DFT results

compound & symmetry & theory & result \\
\hline
BaSr & Cmmm, No. 65 & r²SCAN & unscreened plasma energy of free electrons 2.17 eV; least unscreened plasma energy over polarisations 1.99 eV; lowest plasmon 7.16 eV; plasmonic quality −ε1/ε2 at 633 nm 0.72; sunlight absorbed by an opaque piece 43 %; daylight through a 10 nm film 55 % \\
PSc₅Se₅ & C2/m, No. 12 & r²SCAN & unscreened plasma energy of free electrons 3.44 eV; least unscreened plasma energy over polarisations 2.88 eV; lowest plasmon 1.33 eV; width of clear window above plasmon 0.00 eV; sunlight absorbed by an opaque piece 66 %; daylight through a 10 nm film 69 % \\
Al₇Cu₂Hf₃ & R-3m, No. 166 & r²SCAN & unscreened plasma energy of free electrons 3.13 eV; least unscreened plasma energy over polarisations 2.77 eV; lowest plasmon 16.73 eV; sunlight absorbed by an opaque piece 40 %; daylight through a 10 nm film 16 %; width of hyperbolic range 0.00 eV \\
Ca₃Ga₂Zn & P4/mmm, No. 123 & r²SCAN & unscreened plasma energy of free electrons 6.08 eV; lowest plasmon 11.69 eV; plasmonic quality −ε1/ε2 at 633 nm 0.92; sunlight absorbed by an opaque piece 30 %; daylight through a 10 nm film 40 %; width of hyperbolic range 0.00 eV \\
orthorhombic BaNi₂P₄ & - & r²SCAN & unscreened plasma energy of free electrons 3.52 eV; least unscreened plasma energy over polarisations 3.10 eV; lowest plasmon 14.18 eV; sunlight absorbed by an opaque piece 55 %; daylight through a 10 nm film 36 %; width of hyperbolic range 0.00 eV \\
LiCaGa4 & P-6m2 & r²SCAN & unscreened plasma energy of free electrons 4.69 eV; least unscreened plasma energy over polarisations 4.16 eV; lowest plasmon 13.61 eV; sunlight absorbed by an opaque piece 44 %; daylight through a 10 nm film 20 %; width of hyperbolic range 0.00 eV \\
ScY₃Zn₈ & R3m, No. 160 & r²SCAN & unscreened plasma energy of free electrons 3.63 eV; least unscreened plasma energy over polarisations 3.52 eV; lowest plasmon 13.39 eV; plasmonic quality −ε1/ε2 at 633 nm 0.70; sunlight absorbed by an opaque piece 36 %; daylight through a 10 nm film 36 % \\
AgAu₃Ba₂Sb₄ & P-4m2, No. 115 & r2SCAN+rVV10 & unscreened plasma energy of free electrons 4.03 eV; least unscreened plasma energy over polarisations 2.43 eV; lowest plasmon 11.32 eV; sunlight absorbed by an opaque piece 49 %; daylight through a 10 nm film 28 %; width of hyperbolic range 0.00 eV \\
Au₂InSc₃ & P-3m1, No. 164 & r²SCAN & unscreened plasma energy of free electrons 2.91 eV; least unscreened plasma energy over polarisations 2.50 eV; lowest plasmon 12.06 eV; sunlight absorbed by an opaque piece 47 %; daylight through a 10 nm film 31 %; width of hyperbolic range 0.00 eV \\
PbCl3 & Pmmn & r2SCAN+rVV10 & unscreened plasma energy of free electrons 3.74 eV; least unscreened plasma energy over polarisations 0.03 eV; lowest plasmon 3.09 eV; interband onset 4.71 eV; width of clear window above plasmon 1.62 eV; sunlight absorbed by an opaque piece 63 % \\
La2Pt4InAl3 & P-4m2 & r²SCAN & unscreened plasma energy of free electrons 4.55 eV; least unscreened plasma energy over polarisations 2.70 eV; lowest plasmon 12.77 eV; plasmonic quality −ε1/ε2 at 633 nm 0.48; sunlight absorbed by an opaque piece 37 %; daylight through a 10 nm film 35 % \\
Sc2HfAs3 & I4/mmm & r²SCAN & unscreened plasma energy of free electrons 4.46 eV; lowest plasmon 18.19 eV; sunlight absorbed by an opaque piece 57 %; daylight through a 10 nm film 37 %; width of hyperbolic range 0.00 eV; mean interband ε2 from 800 to 2500 nm 7.2 \\
Hf3Cu2 & I4/mmm & r²SCAN & unscreened plasma energy of free electrons 3.82 eV; least unscreened plasma energy over polarisations 2.57 eV; lowest plasmon 16.33 eV; sunlight absorbed by an opaque piece 42 %; daylight through a 10 nm film 21 %; width of hyperbolic range 0.00 eV \\
Ga₃In & P6₃/mmc, No. 194 & r²SCAN & unscreened plasma energy of free electrons 10.30 eV; least unscreened plasma energy over polarisations 9.50 eV; lowest plasmon 12.70 eV; plasmonic quality −ε1/ε2 at 633 nm 3.6; sunlight absorbed by an opaque piece 7 %; daylight through a 10 nm film 10 % \\
MoVW₂ & Immm, No. 71 & r²SCAN & unscreened plasma energy of free electrons 6.88 eV; least unscreened plasma energy over polarisations 6.69 eV; lowest plasmon 10.94 eV; plasmonic quality −ε1/ε2 at 633 nm 0.02; sunlight absorbed by an opaque piece 36 %; daylight through a 10 nm film 17 % \\
Ca₃MgS₈Y₃ & R-3m, No. 166 & r²SCAN & unscreened plasma energy of free electrons 2.59 eV; least unscreened plasma energy over polarisations 2.52 eV; lowest plasmon 1.12 eV; width of clear window above plasmon 2.32 eV; sunlight absorbed by an opaque piece 77 %; daylight through a 10 nm film 94 % \\
CaMg₇Ni₅ & Imm2, No. 44 & r²SCAN & unscreened plasma energy of free electrons 3.92 eV; least unscreened plasma energy over polarisations 3.16 eV; lowest plasmon 11.96 eV; plasmonic quality −ε1/ε2 at 633 nm 0.47; sunlight absorbed by an opaque piece 34 %; daylight through a 10 nm film 29 % \\
IrRhTi₂ & Fm-3m, No. 225 & r²SCAN & unscreened plasma energy of free electrons 4.34 eV; least unscreened plasma energy over polarisations 4.26 eV; lowest plasmon 11.29 eV; sunlight absorbed by an opaque piece 44 %; daylight through a 10 nm film 28 %; mean interband ε2 from 800 to 2500 nm 28 \\
AgAu₄Sn & C2/m, No. 12 & r²SCAN & unscreened plasma energy of free electrons 7.02 eV; least unscreened plasma energy over polarisations 6.47 eV; plasmonic quality −ε1/ε2 at 633 nm 1.2; sunlight absorbed by an opaque piece 23 %; daylight through a 10 nm film 27 %; width of hyperbolic range 0.00 eV \\
As₂SeTe₃Y₆ & C2/m, No. 12 & r2SCAN+rVV10 & unscreened plasma energy of free electrons 3.42 eV; least unscreened plasma energy over polarisations 2.66 eV; lowest plasmon 1.82 eV; width of clear window above plasmon 0.00 eV; sunlight absorbed by an opaque piece 56 %; daylight through a 10 nm film 63 % \\
Cu₄In₈Y & I4/mmm, No. 139 & r²SCAN & unscreened plasma energy of free electrons 5.08 eV; lowest plasmon 12.08 eV; plasmonic quality −ε1/ε2 at 633 nm 0.70; sunlight absorbed by an opaque piece 25 %; daylight through a 10 nm film 12 %; width of hyperbolic range 0.00 eV \\
Be₂Mn & P6₃/mmc, No. 194 & r²SCAN & unscreened plasma energy of free electrons 1.79 eV; lowest plasmon 20.55 eV; sunlight absorbed by an opaque piece 43 %; daylight through a 10 nm film 24 %; mean interband ε2 from 800 to 2500 nm 44 \\
GeMgNi₂ & P6₃/mmc, No. 194 & r²SCAN & unscreened plasma energy of free electrons 5.87 eV; least unscreened plasma energy over polarisations 4.57 eV; lowest plasmon 17.11 eV; plasmonic quality −ε1/ε2 at 633 nm 0.40; sunlight absorbed by an opaque piece 39 %; daylight through a 10 nm film 34 % \\
LaPPd & P-6m2, No. 187 & r²SCAN & unscreened plasma energy of free electrons 2.12 eV; least unscreened plasma energy over polarisations 1.76 eV; lowest plasmon 13.94 eV; sunlight absorbed by an opaque piece 57 %; daylight through a 10 nm film 27 %; width of hyperbolic range 0.00 eV \\
AuLaPdSn₂ & P2₁/m, No. 11 & r²SCAN & unscreened plasma energy of free electrons 4.27 eV; least unscreened plasma energy over polarisations 3.72 eV; lowest plasmon 12.21 eV; plasmonic quality −ε1/ε2 at 633 nm 0.16; sunlight absorbed by an opaque piece 41 %; daylight through a 10 nm film 28 % \\
rocksalt LaTe & Fm-3m, No. 225 & r2SCAN+rVV10 & unscreened plasma energy of free electrons 5.04 eV; lowest plasmon 10.29 eV; sunlight absorbed by an opaque piece 52 %; daylight through a 10 nm film 72 %; mean interband ε2 from 800 to 2500 nm 2.6 \\
Ac₂Al₄Au₃Ge & P-4m2, No. 115 & r²SCAN & unscreened plasma energy of free electrons 4.35 eV; least unscreened plasma energy over polarisations 3.08 eV; lowest plasmon 13.02 eV; sunlight absorbed by an opaque piece 40 %; daylight through a 10 nm film 26 %; width of hyperbolic range 0.00 eV \\
ScAlB4 & Pbam & r²SCAN & unscreened plasma energy of free electrons 4.09 eV; least unscreened plasma energy over polarisations 3.04 eV; lowest plasmon 20.34 eV; sunlight absorbed by an opaque piece 46 %; daylight through a 10 nm film 38 %; width of hyperbolic range 0.00 eV \\
Co₃Pt & Pmm2, No. 25 & r²SCAN & unscreened plasma energy of free electrons 5.81 eV; least unscreened plasma energy over polarisations 5.48 eV; lowest plasmon 22.28 eV; plasmonic quality −ε1/ε2 at 633 nm 0.34; sunlight absorbed by an opaque piece 31 %; daylight through a 10 nm film 13 % \\
La2Al3 & Cmce & r²SCAN & unscreened plasma energy of free electrons 3.35 eV; least unscreened plasma energy over polarisations 2.05 eV; lowest plasmon 12.30 eV; sunlight absorbed by an opaque piece 40 %; daylight through a 10 nm film 19 %; width of hyperbolic range 0.00 eV \\
CuFePd₄ & Cmmm, No. 65 & r²SCAN & unscreened plasma energy of free electrons 5.65 eV; least unscreened plasma energy over polarisations 5.16 eV; plasmonic quality −ε1/ε2 at 633 nm 0.59; sunlight absorbed by an opaque piece 31 %; daylight through a 10 nm film 20 %; width of hyperbolic range 0.00 eV \\
HfN₄TiZr₂ & P2/m, No. 10 & r²SCAN & unscreened plasma energy of free electrons 7.47 eV; least unscreened plasma energy over polarisations 7.16 eV; lowest plasmon 3.15 eV; width of clear window above plasmon 0.00 eV; plasmonic quality −ε1/ε2 at 633 nm 4.2; sunlight absorbed by an opaque piece 17 % \\